## luzonite-type Al0.25Ga0.75As
DFT-HSE06 results
remark: doubtful: it includes the strain energy of another functional's geometry
mixing enthalpy with respect to F-43m GaAs and F-43m AlAs: 2.045 meV atom⁻¹

## CuAu-ordered Al0.5Ga0.5As
LDA (VWN) results
remark: doubtful: it includes the strain energy of another functional's geometry
mixing enthalpy with respect to F-43m GaAs and F-43m AlAs: 4.815 meV atom⁻¹